{"compound": "Al(CH3)3I(a) + MoO2I(a) → Al(CH3)2I(a) + MoO2(CH3)I(a) on a Mo(321) surface", "method": "RPBE//rev-vdW-DF2", "remark": "only an estimate, as no saddle converged; further bonds break past the saddle", "activation barrier with respect to the separately adsorbed reactants [eV]": 1.54}
{"compound": "CCHCHCHC* + O* → CCHCCHC* + OH* on Ru(0001)", "method": "r²SCAN+rVV10//rev-vdW-DF2", "remark": "the same calculation in rev-vdW-DF2 missed its lab check; the barrier may be too low, as DFT didn't follow the whole path", "activation barrier with respect to the separately adsorbed reactants [eV]": 2.64}